Calculated properties

Crystal & Space group & Case & Method & Remark & Result \\
\hline
RuHfBa$_{2}$O$_{6}$ & P4/mmm, No. 123 & -0.8% biaxial strain parallel to (001) & r2SCAN & not the ground state & density of states within about 0.2 eV of the Fermi level 0.175 states/eV per atom; spin polarisation near the Fermi level -87.49 %; largest spin moment on one atom 1.424 μB; mean in-plane stress, positive in tension -2.504 GPa \\
GaAuOS & P3m1, No. 156 & - & PW91 & - & density of states within about 0.2 eV of the Fermi level 0.480 states/eV per atom; mean Fermi velocity 2.444 10⁵ m/s \\
Sn$_{2}$CuAu & Pmma, No. 51 & sheared by +3% between the [100] and [001] axes & r2SCAN & - & density of states within about 0.2 eV of the Fermi level 0.332 states/eV per atom \\
AuAgSr$_{2}$Sb$_{2}$ & P$\bar{6}$m2, No. 187 & - & PBEsol & doubtful & density of states within about 0.2 eV of the Fermi level 0.049 states/eV per atom \\